According to r2SCAN meta-GGA, Cs3La2YO6 (C2/m) has a formation enthalpy of -2.82 eV/atom.
At the r2SCAN meta-GGA level, In5Ga5Sn (P-6m2) shows a formation enthalpy of 0.10 eV/atom.